DFT results

Sc2Pt5Ga(221) (space group Cmmm, No. 65) was studied in the study of adsorption in HSE06 (starting from r2SCAN's structures), where its adsorption energy of CO by HSE06 equals -1.397 eV. Within r2SCAN, spinel Y2ZnSe4(310) is found to have a surface energy of 0.60 J/m². Sr2OTe (space group P4/nmm, No. 129) was studied in EOM-CCSD, where its mean energy of the F centre's absorption band by EOM-CCSD equals 2.46 eV, its photon energy of the lowest part of the F centre's band by EOM-CCSD equals 2.29 eV and its splitting of the F centre's band by EOM-CCSD equals 0.52 eV. TiMn2Al5(114) (space group I4/mmm, No. 139) was studied in r2SCAN, where its surface energy equals 1.55 J/m². Within r2SCAN, a neutral missing Mg atom (v_{Mg}) in Rb2Mg2S3 (space group C2/m, No. 12) (Mg-rich) is found to have a defect formation energy of 5.14 eV. ferroelectric lithium tantalate (space group R3c, No. 161) was studied in HSE06, where its energy of formation equals -2.80 eV per atom. As measured, it has a formation enthalpy of -1419.2 kJ/mol (hexagonal, 298 K). Cu2CdGeTe3Se (space group Cm, No. 8) was studied in a search for surface states (r2SCAN+rVV10) (remark: a narrow gap among heavy atoms, without spin-orbit coupling), where its calculated reach of empty surface states into the gap equals 0.00 eV, its calculated reach of filled surface states into the gap equals 0.00 eV and its calculated part of the gap that surface states fill equals 0.00 eV. Mg8Sc15SbO32 (space group R-3m, No. 166) was studied in r2SCAN0, where its volume equals 12.0 Å³ per atom.